compound & symmetry & case & method & remark & formation energy [eV] \\
\hline
InAl3N3As & #156 & neutral As vacancy, under +3% of biaxial strain in the (0001) plane (on the ordered crystal's own axes), 32-atom cell, from the pure elements & GGA-PBE & doubtful: it includes the strain energy of another functional's geometry & 0.8 \\
WMo3Se3Te5 & #6 & neutral Se vacancy (next to 2 Mo and 1 W), 24-atom cell, from the pure elements & GGA-PBE & doubtful: it includes the strain energy of another functional's geometry & 2.2 \\
TaSe2 & P63/mmc & neutral Ta vacancy, 24-atom cell, Se-rich & PBE+D3(BJ) & - & 1.7 \\
barium zirconate (BaZrO3) & #140 & neutral O vacancy (site 1 of 2), 30-atom cell, from the pure elements & MACE-MPA-0 (machine-learned potential) & - & 6.1 \\
barium hafnium sulfide (BaHfS3) & #140 & neutral Hf vacancy, 30-atom cell, from the pure elements & GGA-PBEsol & doubtful & 8.6 \\
Hf2ZrTa3N6 & #156 & neutral Hf vacancy (site 2 of 2), 48-atom cell, from the pure elements & r²SCAN+D3(BJ) & doubtful: it includes the strain energy of another functional's geometry & 1.5 \\
CdCaO2 & #115 & neutral Ca vacancy, 32-atom cell, from the pure elements & revTPSS & doubtful: it includes the strain energy of another functional's geometry & 8.9 \\
GeSi2N4 & #9 & neutral Ge vacancy, 28-atom cell, from the pure elements & r²SCAN & doubtful: it includes the strain energy of another functional's geometry & 8.2 \\
stannite Cu2HgSnSe4 & - & neutral Se vacancy, 32-atom cell, from the pure elements & PET-MAD-S 1.6 (machine-learned potential) & - & 1.8 \\
CoNiSi4 & #123 & neutral Si self-interstitial, 24-atom cell, from the pure elements & PET-OMat-S (machine-learned potential) & - & 3.6 \\
La3Al11 & #12 & neutral Al vacancy (12-fold site), 28-atom cell, La-rich & r²SCAN & - & 0.7 \\
Zn2STe & #160 & neutral Te vacancy, 28-atom cell, from the pure elements & PBE+D4 & doubtful: it includes the strain energy of another functional's geometry & 1.6 \\